- polar Pca2₁ Hf0.5Zr0.5O2 containing Sr on 3.12% of cation sites together with compensating O-site vacancies on 1.56% of O sites, lattice-matched to the polar phase's (111) plane under +3% biaxial strain, own minimum-energy orientation, cation disorder from a single Zr16Hf15SrO63 SQS: r²SCAN (remark: not checked against measurements) computed band-gap energy (counting any defect levels) 4.10 eV
- polar orthorhombic HfO2 (space group Pca2_1) with 3.12% of the cations replaced by Y and 1.56% of the anions replaced by H, unstressed, disorder represented by a single Hf31YO63H quasirandom cell: HSE06 (remark: not checked against measurements) computed band-gap energy (counting any defect levels) 6.01 eV
- bilayer of GaSe-type Ga2SSe (S-Ga-Ga-Se from the bottom) on ZrS2 in AbC AccA stacking, stacking written from the bottom layer up, anion sites capitalized, lattice mismatch fully accommodated by strain: optB86b-vdW (remark: not checked against measurements) computed band-gap energy 0.80 eV
- polar Pca2₁ Hf0.5Zr0.5O2 containing Ba on 3.12% of cation sites together with compensating O-site vacancies on 1.56% of O sites, -1% biaxially strained (001) film, disorder represented by a single Zr16Hf15BaO63 SQS, concerted polarization flip via Pbcm as the oxygens pass between cations from one side of their plane to the other: HSE06 on r2SCAN+rVV10 geometries computed band-gap energy (at the transition state) 5.17 eV